OH-terminated Si(111) (one OH per top-layer Si), etch step (*Si)3Si(OH) + HCl(g) → (*Si)3SiCl + H2O(g) (HCl replacing OH), periodic slab with a lateral area of 1.15 nm² by HSE06-D3(BJ)//r2SCAN+rVV10 (remark: r2SCAN+rVV10 missed its lab check on barriers; a higher saddle may lie on the way; a lower path may exist; the saddle covers only a later part of the step) -> activation barrier (from the start of the path) 0.62 eV, transition-state energy (relative to the separated reactants) 0.08 eV
amorphous In2O3, In atom (bonded to 6 O; 2.90 Å from the defect) (the lower in coupling of 2 such) at interstitial H (charge -1; as a hydroxyl; nearest metals In at 2.9 Å, In at 2.9 Å, In at 2.9 Å, In at 3.0 Å and In at 3.0 Å) by LAK on r2SCAN geometries (remark: such values missed their lab check, which had only other elements; a learned potential made the glass; it may ionize in a larger cell; metals trap two of the electrons, and in HSE06 such forms are almost never as stable as charge +1; includes a lasting rearrangement of the glass) -> quadrupole coupling C_Q of ¹¹⁵In -193 MHz
Al,Ti-codoped t-HfO<sub>2</sub> (P42/nmc) with 6.25% Al and 3.12% Ti on the cation sublattice and 1.56% of O sites vacant for charge compensation, no applied stress, one SQS realization with cell contents Hf<sub>29</sub>Al<sub>2</sub>TiO<sub>63</sub> by r2SCAN+rVV10 (remark: the tetragonal cell is distorted, and is tetragonal only on average) -> mean Born effective charge of Al 3.12 e, mean Born effective charge of Hf 5.18 e, mean Born effective charge of Ti 5.18 e, mean Born effective charge of O -2.56 e
a-InGaO (In:Ga = 2:1), O atom (bonded to 4 In; 3.03 Å from the defect) at an O vacancy holding one H (charge +1; as H on metal; the missing O was bonded to 2 In and 1 Ga; nearest metals Ga at 1.9 Å, In at 2.0 Å, In at 2.1 Å, Ga at 3.4 Å and In at 3.6 Å) by r2SCAN meta-GGA (remark: such values missed their lab check; a learned potential made the glass) -> quadrupole coupling C_Q of ¹⁷O 2.30 MHz, field-gradient asymmetry η 0.84
polar orthorhombic (space group No. 29) Hf<sub>0.5</sub>Zr<sub>0.5</sub>O<sub>2</sub> co-substituted with La (6.25% of cation sites) and Ti (3.12% of cation sites) plus compensating O-site vacancies (1.56% of O sites), stress-free, single Zr<sub>15</sub>Hf<sub>14</sub>La<sub>2</sub>TiO<sub>63</sub> special quasirandom structure, lowest-barrier path found without constraints for polarization reversal in 32 formula units by HSE06 on r2SCAN+rVV10 geometries (remark: not checked against measurements) -> switching barrier 16.5 meV per formula unit
polar o-phase of HfO<sub>2</sub> (Pca2₁), variable-cell relaxation to zero stress by DFT (PBEsol) (remark: not checked against measurements) -> Hill bulk modulus 222 GPa, Hill shear modulus 114 GPa
rutile TiO<sub>2</sub> supercell (16 formula units) containing 1 oxygen vacancy and 2 Al substituting for Ti, lowest arrangement found, (110) film strained 50% of the way to the lattice of IrO2, space group Cm by DFT-LDA (remark: not checked against measurements; the rutile cell can't hold a distortion that may lower it; for one orientation of the dopants) -> strain energy relative to the stress-free cell 46.3 meV per formula unit, mean in-plane stress (positive if tensile) 6.2 GPa, strain imposed on the film's plane through the basal lattice constant (positive if tensile) -1.06 %, strain imposed on the film's plane through lattice constant c (positive if tensile) 3.90 %
reaction Ti(CH3CH(CH3)O)2(NH2)* → Ti(CH3CH(CH3)O)(NH2)* + CH3CH(CH3)O* on N/Ti-terminated TiN(100) by harmonic transition-state theory on optB88-vdW//rev-vdW-DF2 (remark: the same calculation in rev-vdW-DF2 missed its lab check on barriers) -> log10 of the forward rate constant in s⁻¹ (200 °C) -1.7, log10 of the forward rate constant in s⁻¹ (300 °C) 0.9, log10 of the forward rate constant in s⁻¹ (400 °C) 2.7, log10 of the backward rate constant in s⁻¹ (300 °C, per site at unit coverages) 8.0
the reaction Rh(C2H5)F2* → Rh(C2H5)F* + F* on Al/Rh-terminated RhAl(110) by rev-vdW-DF2 (remark: this method puts whole depositions too far uphill) -> reaction energy (each species adsorbed separately) -0.09 eV
amorphous InGaZnO4 of low density (5.24 g/cm³), defect-free, quenched sample 1 by HSE06 ΔSCF on r2SCAN geometries (remark: such values missed their lab check; a learned potential made the glass) -> change in the mean binding-energy difference O 1s less In 3d (relative to crystalline In2O3) 0.09 eV, change in the mean binding-energy difference O 1s less Ga 2p (relative to crystalline β-Ga2O3) -0.28 eV, change in the mean binding-energy difference O 1s less Zn 2p (relative to crystalline ZnO) -0.40 eV
gaseous Mn(CO)3, name: tricarbonylmanganese by CCSD(T)//ωB97X-D3(BJ) (remark: not checked against measurements; spin-contaminated; a ground state's spin is unsure) -> adiabatic electron affinity 1.32 eV
I atom elimination from SiH<sub>2</sub>I<sub>2</sub> upon gas-phase electron capture to leave the SiH<sub>2</sub>I⁻ anion by r2SCAN-D4//ωB97X-D3(BJ) (remark: not checked against measurements) -> thermochemical threshold energy at 0 K 0.95 eV
4H-carborundum, O<sub>i</sub> center, total magnetic moment 1 μB for q = -1 and 0 μB for q = -2, metastable configuration at q = -1 by HSE06 hybrid DFT (remark: one charge is never the lowest (negative U); such energies were too low in their lab check) -> vertical emission energy if radiative (electron capture at charge -1) 1.25 eV, vertical photoionization energy (electron release from charge -2) 2.75 eV, vertical emission energy if radiative (hole capture at charge -2) 0.39 eV, vertical photoionization energy (hole release from charge -1) 1.89 eV
gaseous α-terpinene, name: 1-isopropyl-4-methyl-1,3-cyclohexadiene by B2GP-PLYP-D3(BJ)//ωB97X-D3(BJ) -> vertical ionization energy 7.59 eV, adiabatic ionization energy 7.31 eV
low-cristobalite SiO<sub>2</sub>(101) carrying 4.9 single silanol (≡Si–OH) sites per nm², etch step (*O)Si(CH3)3 + HF(g) → *OH + SiF(CH3)3(g) (HF breaking the last Si-O back bond), periodic slab with a lateral area of 1.63 nm² by transition-state theory on HSE06-D3(BJ)//r2SCAN+rVV10 (remark: r2SCAN+rVV10 missed its lab check on barriers; a lower path may exist) -> log10 of the rate of crossing the barrier in s⁻¹ (from the gas at 1 Torr, per free site, 25 °C) -13.9, log10 of the rate of crossing the barrier in s⁻¹ (from the gas at 1 Torr, per free site, 250 °C) -7.0, log10 of the rate of crossing the barrier in s⁻¹ (from the gas at 1 Torr, per free site, 600 °C) -3.3, log10 of the rate constant of crossing the barrier in s⁻¹ (from the adsorbed state, 25 °C) -13.5, log10 of the rate constant of crossing the barrier in s⁻¹ (from the adsorbed state, 250 °C) -2.1, log10 of the rate constant of crossing the barrier in s⁻¹ (from the adsorbed state, 600 °C) 4.0
reaction HF + SiF<sub>3</sub>(OGe(OH)<sub>3</sub>) → SiF<sub>4</sub> + Ge(OH)<sub>4</sub> in aqueous solution, un-ionized molecules at 1 M in pure water, without explicit solvation by r2SCAN-D4/SMD//B3LYP-D4 (remark: checked against only a few measurements; the continuum hydrates HF too weakly) -> Gibbs energy of reaction at 25 °C -19.8 kJ/mol
SiH<sub>2</sub>F<sub>2</sub>(a) → SiH<sub>2</sub>F(a) + F(a) on the Rh(111) facet by RPBE//rev-vdW-DF2 (remark: it probably has a faster way to split; only an estimate, as no saddle converged; a reactant or product has no intact minimum) -> energy of the transition state relative to the gas-phase reactant 0.27 eV
the reaction PO* → O* + P* on Mo(321) by rev-vdW-DF2 (remark: not checked against measurements) -> reaction energy (each species adsorbed separately) -1.46 eV
bimolecular gas-phase addition step N<sub>2</sub>H<sub>4</sub> + WOF<sub>4</sub> → W(NH<sub>2</sub>NH)(OH)F<sub>4</sub> by r2SCAN-D4//ωB97X-D3(BJ) (remark: not checked against measurements) -> reaction enthalpy at 298 K -47.2 kJ/mol
wurtzite-type Al<sub>0.75</sub>Sc<sub>0.25</sub>N with lanthanum substituted on 16.7% of the cation sites, (0001)-oriented film at +2% biaxial strain, single Al<sub>28</sub>Sc<sub>12</sub>La<sub>8</sub>N<sub>48</sub> special quasirandom structure by r2SCAN+rVV10 (remark: this method missed its lab check) -> optical permittivity perpendicular to c 5.70, optical permittivity along c 5.81
a-Ga<sub>2</sub>O<sub>3</sub>, O atom (neighbours Ga at 1.85 Å (which has 4 O), Ga at 1.89 Å (4 O), Ga at 2.05 Å (5 O); 3.57 Å from the defect) at an O vacancy (charge 0; the missing O was bonded to 2 Ga; nearest metals Ga at 1.3 Å, Ga at 1.6 Å, Ga at 3.0 Å, Ga at 3.5 Å and Ga at 3.7 Å) by HSE06 on r2SCAN geometries (remark: such values missed their lab check; a learned potential made the glass; includes a lasting rearrangement of the glass) -> quadrupole coupling C_Q of ¹⁷O 5.66 MHz, field-gradient asymmetry η 0.65
dissociative electron attachment to gas-phase SiF<sub>2</sub>(NCO) forming NCO⁻ and SiF<sub>2</sub> by PBE0-D3(BJ)//ωB97X-D3(BJ) (remark: not checked against measurements) -> thermochemical threshold energy at 0 K -0.28 eV
scission of the Si-N bond of SiF<sub>3</sub>-N(SiH<sub>3</sub>)<sub>2</sub> (a Si3N4 model cluster) by OH⁻ in aqueous solution, 3 additional explicit water molecules, 1 M etchant, associative mechanism by ωB97M-V/C-PCM//B3LYP-D4 (remark: this method missed its lab check; ωB97M-V's Si-N barriers are far below those from measured etch rates) -> Gibbs energy barrier at 25 °C (largest rise from the reactants or any minimum reached first) 84.9 kJ/mol, log10 of the Eyring rate per bond in s⁻¹ (25 °C, 1 mol/L of etchant) -2.1
the aqueous oxidation of the Ge-Si bond of Ge(OH)2F-SiH3 (a cluster model of SiGe) by H2O2, 3 further explicit waters, etchant at 1 mol/L, multistep oxidation by ωB97M-V/SMD//B3LYP-D4 (remark: this method missed its lab check; ωB97M-V's barriers for Ge and SiGe are far above those from measured etch rates) -> gas-phase electronic part of the Gibbs energy barrier at 25 °C 147.6 kJ/mol, continuum solvation part of the Gibbs energy barrier at 25 °C -44.8 kJ/mol, zero-point part of the Gibbs energy barrier at 25 °C -9.2 kJ/mol, thermal enthalpy part of the Gibbs energy barrier at 25 °C 1.0 kJ/mol, entropic (-TΔS) part of the Gibbs energy barrier at 25 °C 0.9 kJ/mol
interstitial O at the Σ7 (321)[-111] symmetric tilt grain boundary in bcc W, 1 O/(0.38 nm² GB), tension ⊥ GB, T = 0 K, fixed lateral cell, 60-site bicrystal, min. width 5.5 Å, GB–GB distance 13 Å, ε vs. clean bicrystal length, tension > 0 by r2SCAN meta-GGA (remark: not fully relaxed) -> normal stress (at 11.25% strain) 18.7 GPa, normal stress (at 12% strain) 17.0 GPa
amorphous Ga-Zn oxide (Ga:Zn = 1:1), O atom (bonded to 3 Ga; 2.50 Å from the defect) at an O vacancy holding one H (charge -1; as H on metal; the missing O was bonded to 3 Ga; nearest metals Ga at 1.8 Å, Ga at 1.9 Å, Ga at 2.3 Å, Zn at 3.1 Å and Zn at 3.2 Å) by r2SCAN meta-GGA (remark: not checked against measurements; a learned potential made the glass; metals trap two of the electrons, and in HSE06 such forms are almost never as stable as charge +1; without the cell's charged background, about 0.2 eV higher per unit of positive charge; with the core hole its sign may differ) -> initial-state O 1s binding-energy shift (relative to its element's mean in the defect-free film) -0.27 eV, initial-state O 1s binding-energy shift (relative to the same atom without the defect) 0.00 eV
aluminum substituted for nickel at the (101) twin boundary in MnP-structured NiSi, 0.99 solutes per nm² of boundary by PBEsol + Landauer transport (remark: the same calculation in r2SCAN missed its lab check on pure metals' clean boundaries; a lower structure may exist; may not be converged) -> specific resistance added to the clean boundary's -0.17 fΩ m², specific resistance 1.43 fΩ m², mean electron reflection probability 47.5 %, Landauer conductance per area 0.3316 ×10¹⁵ S/m²
aqueous-phase Ge-O bond scission by H<sub>3</sub>PO<sub>4</sub> in the SiGe oxide model cluster GeF<sub>3</sub>-OSiH<sub>3</sub>, 3 additional explicit water molecules, 1 M etchant, associative mechanism by ωB97M-V/C-PCM//B3LYP-D4 (remark: this method missed its lab check) -> Gibbs energy of the first intermediate relative to the separated reactants (adduct, 25 °C) -20.3 kJ/mol, Gibbs energy of the second transition state relative to the separated reactants (Ge-O forms, 25 °C) -18.2 kJ/mol, Gibbs energy of the second intermediate relative to the separated reactants (adduct, 25 °C) -56.9 kJ/mol, Gibbs energy of the third intermediate relative to the separated reactants (adduct, 25 °C) -46.6 kJ/mol, Gibbs energy of the fourth transition state relative to the separated reactants (H transfer, 25 °C) -31.2 kJ/mol, Gibbs energy of the fourth intermediate relative to the separated reactants (adduct, 25 °C) -41.7 kJ/mol
gaseous MoCpMe(CO)3, name: tricarbonyl(cyclopentadienyl)(methyl)molybdenum by binary-encounter-Bethe (BEB) theory on Hartree-Fock orbitals with an ωB97M-V threshold (remark: not checked against measurements; Hartree-Fock's electronic state may differ from DFT's) -> peak total electron-impact ionization cross section 25.9 Å², electron energy at the peak of the ionization cross section 81 eV
the aqueous conversion of [CrCl2(OH)3(H2O)]²⁻ (octahedral, quartet) to [CrCl2(OH)3]²⁻ (square pyramidal, quartet), balanced by liquid water by PBE0-D3(BJ)/SMD//B3LYP-D4 with no outer waters (remark: not checked against measurements) -> standard Gibbs energy change at 25 °C 9.2 kJ/mol
gas-phase reaction Cr(C2H4)(CO)5 → Cr(C2H4)(CO)4 + CO by CCSD(T)//PBE0-D3(BJ) (remark: the program warned about an electronic state) -> bond dissociation enthalpy at 298 K 142.1 kJ/mol
GaF3(01-12) with one added GaF3 unit, reaction Ga(hfac)* + 2 F* → GaF2(hfac)(g) at the added Ga atom (originally bonded to 6 F), 2.01 nm² cell by RPBE//r2SCAN+rVV10 (remark: not checked against measurements) -> desorption energy of the etch product 0.32 eV